Simulation summary

At the r2SCAN+rVV10 level, a shorted capacitor of polar (Pca21) HfO2 (111) between Ru(0001) electrodes (6 cation planes thick, hcp Ru strained to fit the film, abrupt single-domain model, polarization counted from cubic fluorite, with 1/2 O removed and 1/2 F added for each outermost cation at its top interface, polarized toward the top interface, at the interface that the polarization points toward) (remark: not checked against measurements) shows a height of the film's outermost O atom relative to its last cation plane of 0.72 angstrom. At the r2SCAN+rVV10 level, a shorted capacitor of polar (Pca21) Hf0.5Zr0.5O2 (001) between RuAl(110) electrodes (8 cation planes thick, ordered alloy, CsCl-type RuAl strained to fit the film, abrupt single-domain model, polarization counted from cubic fluorite, with 1/2 F added for each outermost cation at its top interface, polarized toward the top interface, at the interface that the polarization points toward) (remark: not checked against measurements) shows a height of the film's outermost O atom relative to its last cation plane of 1.25 angstrom.